First-principles data

β-Si3N4, substitutional aluminum impurity at the silicon site complexed with silicon on the nitrogen site, charge +1, spin 1/2, on the N site with 3 Si at a mean 1.73 Å, about C1 symmetry, nucleus: Si with 4 N at 1.71 to 1.76 Å, 4.13 Å from the atom with the most spin by HSE06 (remark: this charge is never the stable one; the isotropic part lacks core polarization) → eigenvalue of A(²⁹Si) closest to zero -12.3 MHz, ²⁹Si hyperfine parameter A2 (principal values ordered by magnitude) -12.4 MHz, ²⁹Si principal hyperfine coupling constant of largest magnitude -17.3 MHz